DFT results

Calculations on a neutral In monovacancy in GaInP₂ [No. 166] (relative to the pure elements, supercell of 32 atoms) with r²SCAN+D3(BJ) yield a ΔEf of 2.65 eV. Calculations on a neutral Ba monovacancy (13-fold site) in Ag₂Ba₄Ga [No. 166] (relative to the pure elements, supercell of 28 atoms) with DFT (PBEsol) yield a ΔEf of 1.81 eV. Calculations on a neutral I monovacancy (site 4 of 4) in AlI₄Tl [No. 14] (relative to the pure elements, supercell of 24 atoms) with r2SCAN meta-GGA yield a ΔEf of 2.79 eV. Calculations on a neutral Zn monovacancy (site 4 of 5) in Hg₃S₆Se₂Zn₅ [No. 156] (relative to the pure elements, supercell of 48 atoms) with MACE-MPA-0 (machine-learned potential) yield a ΔEf of 2.73 eV. With r²SCAN+D3(BJ), we obtain for a neutral I vacancy in Ac3O4I [P4/mmm] (32-atom cell, from the pure elements) a ΔEf of 4.46 eV. Calculations on a neutral Cu monovacancy (site 5 of 5) in Cu₁₄InZn [No. 123] (relative to the pure elements, supercell of 32 atoms) with HSE06 hybrid DFT (remark: doubtful: it includes the strain energy of another functional's geometry) yield a ΔEf of 0.86 eV. Calculations on a neutral Mg vacancy (site 4 of 4) in Mg4CdTe5 [Cm] (30-atom cell, from the pure elements) with PBEsol+D3(BJ) (remark: doubtful: it includes the strain energy of another functional's geometry) yield a ΔEf of 4.24 eV. With r2SCAN meta-GGA, we obtain for a neutral Pd-on-Ag antisite in ScPd2Ag [P4/mmm] (32-atom cell, from the pure elements) a ΔEf of -1.34 eV. Calculations on a neutral Br-on-Ag antisite (4-fold site) in CsAgBr2Cl [I4/mmm] (30-atom cell, from the pure elements) with SevenNet-l3i5 (machine-learned potential) yield a ΔEf of 0.88 eV. Calculations on a neutral Nb monovacancy in NbSnTa [No. 107] (relative to the pure elements, supercell of 27 atoms) with r²SCAN+SOC yield a ΔEf of 2.44 eV. Calculations on neutral interstitial Hf in Ba₃Hf₂O₉V [No. 164] (relative to the pure elements, supercell of 30 atoms) with DFT-LDA (remark: doubtful: it includes the strain energy of another functional's geometry) yield a ΔEf of 4.37 eV. Calculations on a neutral F monovacancy in F₆Li₂W [No. 162] (relative to the pure elements, supercell of 27 atoms) with DFT-LDA yield a ΔEf of 6.65 eV. Calculations on neutral interstitial Rh in Al₄Ge₂Mg₂Rh [No. 12] (relative to the pure elements, supercell of 36 atoms) with DFT (PBEsol) yield a ΔEf of -1.54 eV. Calculations on a neutral Ag monovacancy (site 1 of 2) in Ag₂SiTe₃ [No. 14] (relative to the pure elements, supercell of 24 atoms) with PBEsol+D3(BJ) (remark: doubtful: it includes the strain energy of another functional's geometry) yield a ΔEf of 0.68 eV. Calculations on a neutral Ag monovacancy in Ag₆CaLa₂ [No. 191] (relative to the pure elements, supercell of 27 atoms) with MS0 (remark: doubtful: it includes the strain energy of another functional's geometry) yield a ΔEf of 0.95 eV. With HSE06 hybrid DFT, we obtain for a neutral W-on-Rh antisite (next to 4 Co, 4 Rh and 4 Ti) in TiWRh3Co3 [P-4m2] (32-atom cell, from the pure elements) (remark: doubtful: it includes the strain energy of another functional's geometry) a ΔEf of 2.16 eV. Calculations on a neutral Mo-on-W antisite defect (site 3 of 3) in C₃Mo₂W₄ [No. 8] (relative to the pure elements, supercell of 27 atoms) with HSE06 hybrid DFT (remark: doubtful: it includes the strain energy of another functional's geometry) yield a ΔEf of -0.16 eV. Calculations on neutral interstitial Sc in Al₄ScTi₂ [No. 139] (relative to the pure elements, supercell of 28 atoms) with MACE-MPA-0 (machine-learned potential) yield a ΔEf of 2.12 eV. Calculations on a neutral Zn vacancy (site 2 of 2) in MgSn3Zn2O6 [Cm] (24-atom cell, from the pure elements) with r²SCAN+D3(BJ) yield a ΔEf of 4.51 eV. Calculations on the neutral C interstitial in GaHfMn₄ [No. 216] (relative to the pure elements, supercell of 24 atoms) with DFT (PBEsol) yield a ΔEf of 1.13 eV. Calculations on the neutral B interstitial in Pd₉TaY₂ [No. 123] (relative to the pure elements, supercell of 24 atoms) with DFT (PBEsol) yield a ΔEf of 0.19 eV. Calculations on a neutral Ag vacancy in AgGeAsO5 [C2/c] (32-atom cell, from the pure elements) with r²SCAN+rVV10 yield a ΔEf of 1.00 eV. With HSE06 hybrid DFT, we obtain for a neutral Ga monovacancy (site 4 of 4) in As₅Ga₄In₂P [No. 156] (relative to the pure elements, supercell of 36 atoms) (remark: doubtful: it includes the strain energy of another functional's geometry) a ΔEf of 3.02 eV. With PET-OMat-S (machine-learned potential), we obtain for a neutral Ca-on-Mo antisite defect in CCaGe₂Mo₂ [No. 123] (relative to the pure elements, supercell of 24 atoms) a ΔEf of 1.89 eV.